First-principles data

| crystal | space group | system | functional | remark | result | expt. |
|---|---|---|---|---|---|---|
| Ca3HfV12O32 | C2/m | - | r2SCAN+U | - | average volume per atom 13.1 Å3/atom | - |
| (211) HfNi4As2 surface | P42/mnm | - | learned potential, on a structure that it relaxed and DFT didn't | - | MLIP adsorption energy of N (MLIP-relaxed structure, no DFT relaxation) -0.45 eV | - |
| (110) Ca2PtO4 surface | Pbam | - | r2SCAN meta-GGA | may be polar | γ_surf 1.61 J/m^2 | - |
| La3SbO | Pm-3m | - | r2SCAN+rVV10 | - | magnetic moment per atom 0.00 Bohr magnetons per atom | - |
| HfZr4N5 | I4/m | - | r2SCAN meta-GGA | - | magnetic moment per atom 0.00 Bohr magnetons per atom | - |
| NaInSe2 | I-42d | (110) surface | r2SCAN+rVV10 | - | γ_surf 0.50 J/m^2 | - |
| Nd2TeS2 | P-3m1 | neutral S monovacancy (V_{S}) | r2SCAN meta-GGA | 4f moments left out | M_tot(with vacancy) − M_tot(pristine) 0.00 Bohr magnetons | - |
| NiCoCr4S8 | F-43m | - | r2SCAN meta-GGA | - | magnetic moment per atom 0.50 Bohr magnetons per atom | - |
| Cu15Si4-type Li15Ge4 | - | - | r2SCAN meta-GGA | - | average volume per atom 16.0 Å3/atom | - |
| Ag2MgSiTe4 | I-4 | - | r2SCAN meta-GGA | - | theoretical VBM–CBM gap 1.31 eV | - |
| SrPd4Sb2 | P42/mnm | - | r2SCAN meta-GGA | - | theoretical VBM–CBM gap 0.00 eV | - |
| (103) LiMg2Ag2 surface | I4/mmm | - | r2SCAN meta-GGA | - | γ_surf 0.84 J/m^2 | - |
| BiSc7Al24N32 | Cm | non-spin-polarized | r2SCANh | - | average volume per atom 11.5 Å3/atom | - |
| Pb2MgTeO6 | Fm-3m | - | HSE06 with spin-orbit coupling where it matters, over all directions | - | electron effective mass 0.36 mₑ | - |
| rock-salt InAs | Fm-3m | - | r2SCAN+rVV10 | - | modulus of rigidity 34 GPa; Young's modulus (Y) 89 GPa | InAs (F-43m): shear modulus 28 GPa, Young's modulus 74 GPa |
| Gd-123 (GdBCO) | - | - | r2SCAN+U | - | modulus of rigidity 63 GPa; Young's modulus (Y) 161 GPa | - |
| Mn2Ge | P63/mmc | - | r2SCAN meta-GGA | - | formation enthalpy -0.14 eV atom⁻¹ | - |
| (010) Au2GeO3 surface | P212121 | - | r2SCAN meta-GGA | perhaps lowered by a distortion | γ_surf 0.60 J/m^2 | - |
| La3Ni4Ga7 | C2/m | (112) surface, no spin | r2SCAN+rVV10 | - | γ_surf 1.22 J/m^2 | - |
| orthorhombic copper zinc silicon selenide | - | - | r2SCAN meta-GGA | - | formation enthalpy -0.49 eV atom⁻¹ | - |
| (100) delta′-dititanium nitride surface | I41/amd | - | the study of adsorption in HSE06+D4 (starting from r2SCAN's structures) | - | adsorption energy of oxygen from HSE06 with the D4 dispersion correction -3.26 eV | - |
| LaMg6Sn2 | P-3m1 | - | r2SCAN meta-GGA | - | magnetic moment per atom 0.00 Bohr magnetons per atom | - |
| Rb2AgErCl6 | Fm-3m | - | HSE06 hybrid DFT | 4f levels left out | theoretical E_g^dir 5.71 eV | - |
| (110) La4SnTe3 surface | I4/mmm | - | the study of adsorption in HSE06 (starting from r2SCAN+rVV10's structures) | - | E_ads(H) from HSE06 -0.90 eV | - |
| La2GeS | R-3m | - | r2SCAN meta-GGA | - | modulus of rigidity 36 GPa; Young's modulus (Y) 91 GPa | - |
| Hf2TaGe2 | P4/mbm | - | r2SCAN meta-GGA | - | magnetic moment per atom 0.00 Bohr magnetons per atom | - |
| CaTi4Rh5 | P4/mmm | - | r2SCAN meta-GGA | - | spin polarization of the current (negative for minority spin) 0.00 %; smallest principal value of the plasma frequency tensor 1.53 eV; maximum directional plasma frequency ω_p,max 3.52 eV; ρλ figure of merit 16.5 10⁻¹⁶ Ω m²; minimum ρλ over the transport axes 12.1 10⁻¹⁶ Ω m²; resistivity scaling figure of merit ρ_0 × λ (worst axis) 57.5 10⁻¹⁶ Ω m² | - |
| GdNiAl2 | Cmcm | - | r2SCAN meta-GGA | - | bulk modulus 92 GPa | - |
| CuIn3P2Te2 | P-4m2 | - | HSE06 hybrid DFT | - | magnetic moment per atom 0.00 Bohr magnetons per atom | - |
| NaAg8Al4 | I4/mmm | - | r2SCAN meta-GGA | - | ρ 7.21 g/cm3; E_compound − E_competing phases -12 meV per atom; cohesive energy E_c 3.04 eV atom⁻¹; Fermi-level density of states 0.22 per eV per atom | - |
| BaGd2NiO5 | Immm | neutral Gd monovacancy (V_{Gd}) | r2SCAN meta-GGA | - | M_tot(with vacancy) − M_tot(pristine) 8 Bohr magnetons | - |
| Ga8O5(BO4)(BO3)3 | Cm | - | r2SCAN meta-GGA | - | hole polaron level above the VBM 2.53 eV; hole self-trapping energy 1.184 eV | - |